Compound, Space group, System, Theory, Ionization energy [eV]
VSiO3(010) surface, C2/c, "terminated by VO2 over VSi2O2, from the bulk band edges", r2SCAN+U, 4.1
Ba2Cu2CoO2S2(101) surface, I4/mmm, "terminated by half a layer of Ba over O, from the bulk band edges", HSE06, 2.6
HfSnO4(110) surface, Cmmm, "terminated by O over Hf, from the bulk band edges", HSE06, 9.0
Sr2GdRuO6(001) surface, P2_1/c, "terminated by 2 O over GdRu, from the bulk band edges", r2SCAN, 4.8